First-principles data

When a (100) slab of tetragonal RuCo2Cu [I-4m2, no. 119] (7.0 Å film) is calculated with DFT-PBEsol, the net magnetization is 1.1 μB/atom. When a (010) film of Sc7Rh2Se2 (about 14 Å thick (on the ordered crystal's own axes), with Co for the outermost Rh) is calculated with DFT-r2SCAN, the electron work function is 3.9 eV. When a neutral P vacancy (site 2 of 5) in In3Ga5P8 [Amm2] (32-atom cell, from the pure elements) is calculated with DFT-PBEsol, the ΔEf is 2.6 eV. When triclinic ordered PtI0.75Br2.25 [P1, no. 1] is calculated with DFT-r2SCAN, the average distance between Br and its 2 nearest neighbours is 2.622 Å. When a neutral Hf vacancy in HfPt7 [C2/m] (32-atom cell, Pt-rich) is calculated with DFT-r2SCAN, the ΔEf is 0.4 eV. When a (10-10) slab of hexagonal Y3CuGa2Al3 [P-62m, no. 189] (12.0 Å film) is calculated with DFT-HSE06 (remark: doubtful: it includes the strain energy of another functional's geometry), the E_surf is 1.4 J/m². When cubic niobium(II) oxide [Pm-3m, no. 221] is calculated with optB88-vdW, the average DOS within approximately ±0.4 eV of the Fermi level is 0.418 states/eV per atom. We ran DFT-PBEsol on the (100) surface of In5AsSb4 [I-4] (10.2 Å film) (remark: doubtful: the cells may differ in a second way, such as a distortion that only some of them made, so their differences needn't come from the stated change) and found that its ionization potential is 4.9 eV. We ran DFT-PBEsol on a neutral vacancy on the Ir sublattice in trigonal SrLaIr [P3m1, no. 156] (27-atom cell, from the pure elements) and found that its ΔEf is 0.5 eV. When a neutral vacancy on the Ga sublattice in cubic Ti6Ga2O [Fm-3m, no. 225] (36-atom cell, from the pure elements) is calculated with DFT-r2SCAN, the ΔEf is 4.4 eV. When tetragonal Ga2TeSe4 [I4/m, no. 87] is calculated with DFT-HSE06, the calculated band gap Eg is 2.3 eV. When a neutral Br vacancy in CsSrBiBr6 [P312] (27-atom cell) is calculated with DFT-PBEsol, the total spin moment ms of the cell is 1 Bohr magnetons and the maximum site-projected spin moment is 0.391 Bohr magnetons. We ran r²SCAN+rVV10 on the (110) surface of TiVAl2 [P4/mmm] (5.8 Å film) (remark: doubtful) and found that its E_surf is 1.9 J/m². We ran DFT-HSE06 on a (110) slab of monoclinic La4Pd2Sn5 [C2/m, no. 12] (8.6 Å film) and found that its electron work function is 3.8 eV. When tetragonal ZrRu2Si2 [I4/mmm, no. 139] is calculated with MN12-L, the average DOS within approximately ±0.4 eV of the Fermi level is 0.370 states/eV per atom. We ran PET-MAD-S 1.6 (machine-learned potential) on orthorhombic ordered BaPt2As0.25P0.75 [C222, no. 21] and found that its volume is 27 Å³/atom. We ran DFT-PBEsol on a (111) slab of cubic La3Sb [Pm-3m, no. 221] (8.5 Å film) and found that its average DOS within approximately ±0.2 eV of the Fermi level is 1.415 states/eV per atom. When trigonal Ca2PbBr6 [P-31m, no. 162] is calculated with DFT-PBEsol (remark: without LO-TO splitting), the maximum zone-center phonon frequency (no LO-TO splitting) is 203 1/cm. When tetragonal PdPtCu2 [P4/mmm, no. 123] is calculated with DFT-HSE06 (remark: doubtful: the average over energy may be far from the value at the Fermi level itself, and can even change the other way), the average DOS within approximately ±0.4 eV of the Fermi level is 0.617 states/eV per atom. We ran DFT-PBEsol on a Ge dopant on a Si site (site 2 of 3) in orthorhombic Y2Ir3AuSi4 [C222, no. 21] (1 in 12) and found that its lattice parameter a is 5.852 Å, its lattice parameter b is 5.824 Å, its c-axis length is 9.910 Å, its average distance from the dopant site to its 4 nearest neighbors is 2.451 Å and its per-atom volume change ΔV/V0 is 0.555 %. When Ga substituting for In in InSn [P-6m2] (1 in 18) is calculated with DFT (LDA) (remark: doubtful), the average DOS within approximately ±0.4 eV of the Fermi level is 0.498 states/eV per atom. When a sheet of SiSbSe3 [R-3] (2 layers) is calculated with PBEsol+D3, the E_vac − E_CBM is 4.4 eV. When orthorhombic V3Ru5 [Pbam, no. 55] is calculated with DFT (LDA), the average DOS within approximately ±0.4 eV of the Fermi level is 0.623 states/eV per atom. When a Re dopant on an Ag site in chalcopyrite silver indium diselenide [I-42d, no. 122] (1 in 10) is calculated with DFT-r2SCAN (remark: doubtful), the substitution energy is 4.0 eV. When trigonal Co2Pd7Ni5 [P3m1, no. 156] is calculated with DFT-HSE06 (remark: doubtful: the cell isn't fully relaxed), the average DOS within approximately ±0.4 eV of the Fermi level is 0.532 states/eV per atom, the near-EF spin polarization is -52.48 % and the maximum site-projected spin moment is 2.148 Bohr magnetons. We ran HSE06+D3(BJ) on a Zr dopant on a Ta site in 1T-tantalum(IV) sulfide (25% Zr) and found that its average DOS within approximately ±0.4 eV of the Fermi level is 0.314 states/eV per atom. We ran rVV10 on a sheet of monoclinic InGa2TeSe2 [Cm, no. 8] (1 layer) and found that its energy of cleavage is 0.3 J/m². We ran r²SCAN+rVV10 on W2SeTe3 [P21/m] and found that its average spacing between adjacent layers is 7.053 Å. When a (100) slab of tetragonal VSiSb [P4/nmm, no. 129] (3.5 Å film) is calculated with MVS (remark: doubtful), the average DOS within approximately ±0.2 eV of the Fermi level is 0.333 states/eV per atom. When hexagonal CaAl2Si2 [P6_3/mmc, no. 194] is calculated with DFT-HSE06, the average DOS within approximately ±0.4 eV of the Fermi level is 0.111 states/eV per atom. We ran PET-MAD-S 1.6 (machine-learned potential) on tetragonal TaNb2Ge2 [P4/mbm, no. 127] and found that its softest optical mode frequency at q = 0 (negative if unstable) is 90.70 1/cm. We ran GAM on the (110) surface of MgCd2Te3 [Cmc21] (13.5 Å film) and found that its E_vac − E_CBM is 3.7 eV.